| compound | space group | functional | result |
|---|---|---|---|
| PtCoGeAs | P3m1, no. 156 | r2SCAN | per-atom electron population of the occupied Ge(4p) states 2.7; germanium 4p band centre (filled states only, Fermi level at zero) -4.21 eV; per-atom electron population of the occupied As(4s) states 1.7; arsenic 4s band centre (filled states only, Fermi level at zero) -11.93 eV; per-atom electron population of the occupied As(4p) states 3.5; arsenic 4p band centre (filled states only, Fermi level at zero) -4.58 eV |
| 1T-TiS2 | P-3m1, no. 164 | r2SCAN+rVV10 | per-atom electron population of the occupied Ti(3d) states 2.6; per-atom electron population of the occupied S(3p) states 4.5; barycentre of the filled part of the S 3p band referenced to the valence band edge E_v -3.02 eV |
| Ir7Mn | Fm-3m, no. 225 | r2SCAN | per-atom electron population of the occupied Mn(3d) states 5.5; manganese 3d band centre (filled states only, Fermi level at zero) -2.82 eV; per-atom electron population of the occupied Ir(5d) states 7.9; iridium 5d band centre (filled states only, Fermi level at zero) -3.73 eV |
| Cs2U3TaO12 | C2/m | r2SCAN+U | per-atom electron population of the occupied Cs(5p) states 6.0; barycentre of the filled part of the Cs 5p band referenced to the valence band edge E_v -7.63 eV; per-atom electron population of the occupied U(6d) states 1.6; barycentre of the filled part of the U 6d band referenced to the valence band edge E_v -4.06 eV; per-atom electron population of the occupied U(5f) states 2.4; barycentre of the filled part of the U 5f band referenced to the valence band edge E_v -2.49 eV |
| Pt4Mg3Ge4 | Immm, no. 71 | r2SCAN | per-atom electron population of the occupied Pt(5d) states 9.1; platinum 5d band centre (filled states only, Fermi level at zero) -3.85 eV; per-atom electron population of the occupied Ge(4s) states 1.5; germanium 4s band centre (filled states only, Fermi level at zero) -9.01 eV; per-atom electron population of the occupied Ge(4p) states 3.0; germanium 4p band centre (filled states only, Fermi level at zero) -4.09 eV |
| Rb3CuMn2Br9 | P-3m1 | r2SCAN+U+rVV10 | per-atom electron population of the occupied Rb(4p) states 6.0; rubidium 4p band centre (filled states only, Fermi level at zero) -10.21 eV; per-atom electron population of the occupied Cu(3d) states 9.6; copper 3d band centre (filled states only, Fermi level at zero) -2.13 eV; per-atom electron population of the occupied Mn(3d) states 5.2; manganese 3d band centre (filled states only, Fermi level at zero) -4.13 eV |
| TiMn3P2 | C2/m | r2SCAN | per-atom electron population of the occupied Ti(3d) states 3.0; titanium 3d band centre (filled states only, Fermi level at zero) -2.07 eV; per-atom electron population of the occupied Mn(3d) states 5.9; manganese 3d band centre (filled states only, Fermi level at zero) -2.48 eV; per-atom electron population of the occupied P(3p) states 3.9; phosphorus 3p band centre (filled states only, Fermi level at zero) -5.09 eV |
| NaZn3H2As3O12 | C2/c, no. 15 | r2SCAN | per-atom electron population of the occupied As(4p) states 1.2; barycentre of the filled part of the As 4p band referenced to the valence band edge E_v -4.95 eV; per-atom electron population of the occupied O(2p) states 5.1; barycentre of the filled part of the O 2p band referenced to the valence band edge E_v -2.81 eV |
| RuBaTeO6 | P312, no. 149 | r2SCAN | per-atom electron population of the occupied Te(5p) states 1.3; barycentre of the filled part of the Te 5p band referenced to the valence band edge E_v -6.95 eV; per-atom electron population of the occupied O(2p) states 5.0; barycentre of the filled part of the O 2p band referenced to the valence band edge E_v -4.21 eV |
| C7H11NO4 | P21, no. 4 | r2SCAN+rVV10 | per-atom electron population of the occupied N(2p) states 3.4; barycentre of the filled part of the N 2p band referenced to the valence band edge E_v -4.72 eV |
| NbPd2Te3 | P21/m | r2SCAN+rVV10 | per-atom electron population of the occupied Pd(4d) states 9.3; palladium 4d band centre (filled states only, Fermi level at zero) -3.24 eV; per-atom electron population of the occupied Nb(4d) states 4.2; niobium 4d band centre (filled states only, Fermi level at zero) -2.56 eV; per-atom electron population of the occupied Te(5s) states 1.8; tellurium 5s band centre (filled states only, Fermi level at zero) -11.42 eV |
| Ni2Co4Y3 | P-6m2, no. 187 | r2SCAN | per-atom electron population of the occupied Y(4d) states 2.2; yttrium 4d band centre (filled states only, Fermi level at zero) -2.45 eV; per-atom electron population of the occupied Co(3d) states 7.8; cobalt 3d band centre (filled states only, Fermi level at zero) -2.45 eV; per-atom electron population of the occupied Ni(3d) states 8.8; nickel 3d band centre (filled states only, Fermi level at zero) -2.39 eV |
| SnPdGdLi | F-43m, no. 216 | r2SCAN | per-atom electron population of the occupied Gd(5d) states 2.4; barycentre of the filled part of the Gd 5d band referenced to the valence band edge E_v -2.27 eV; per-atom electron population of the occupied Gd(4f) states 7.0; barycentre of the filled part of the Gd 4f band referenced to the valence band edge E_v -5.40 eV; per-atom electron population of the occupied Pd(4d) states 9.3; barycentre of the filled part of the Pd 4d band referenced to the valence band edge E_v -3.39 eV |
| Zr2Tl3LiS6 | C2/m, no. 12 | r2SCAN | per-atom electron population of the occupied Tl(6s) states 1.8; barycentre of the filled part of the Tl 6s band referenced to the valence band edge E_v -4.87 eV; per-atom electron population of the occupied Tl(6p) states 0.9; per-atom electron population of the occupied Zr(4d) states 2.6; per-atom electron population of the occupied S(3p) states 4.7; barycentre of the filled part of the S 3p band referenced to the valence band edge E_v -2.79 eV |
| Mn3W2Si | R-3m, no. 166 | r2SCAN | per-atom electron population of the occupied W(5d) states 5.0; tungsten 5d band centre (filled states only, Fermi level at zero) -2.75 eV; per-atom electron population of the occupied Mn(3d) states 5.9; manganese 3d band centre (filled states only, Fermi level at zero) -2.25 eV; per-atom electron population of the occupied Si(3p) states 3.0; silicon 3p band centre (filled states only, Fermi level at zero) -4.64 eV |
| PtPd4La2Ge3 | P-4m2, no. 115 | r2SCAN | per-atom electron population of the occupied La(5d) states 2.0; lanthanum 5d band centre (filled states only, Fermi level at zero) -2.65 eV; per-atom electron population of the occupied La(4f) states 0.2; lanthanum 4f band centre (filled states only, Fermi level at zero) -2.02 eV; per-atom electron population of the occupied Pd(4d) states 9.2; palladium 4d band centre (filled states only, Fermi level at zero) -3.53 eV |